Computed values

compound, symmetry, case, functional, remark, result
Mg2OsH6, "Fm-3m, No. 225", -, DFT (r2SCAN), -, H2 release energy 1.09 eV per molecule; weight fraction released as H2 in the first step 0.82 %
Pa(BH4)4, "I-42m, No. 121", "species: H2, start: crystal", r²SCAN+rVV10, the crystal is unstable, H2 release energy 0.07 eV per molecule
K2NaAlH6, Fm-3m, species: H2, DFT (r2SCAN), -, H2 release energy 1.11 eV per molecule; weight fraction released as H2 in the first step 2.75 %
CaPdH2, "P4/mmm, No. 123", species: H2, DFT (r2SCAN), -, H2 release energy 0.80 eV per molecule; weight fraction released as H2 in the first step 0.68 %
K2LiAlH6, P63mc, -, DFT (r2SCAN), -, H2 release energy 1.04 eV per molecule; weight fraction released as H2 in the first step 3.13 %
Na2PtH6, Fm-3m, -, DFT (r2SCAN), -, H2 release energy 0.79 eV per molecule; weight fraction released as H2 in the first step 0.82 %
NaGaH2, "Pnma, No. 62", -, DFT (r2SCAN), -, H2 release energy 0.33 eV per molecule; weight fraction released as H2 in the first step 1.33 %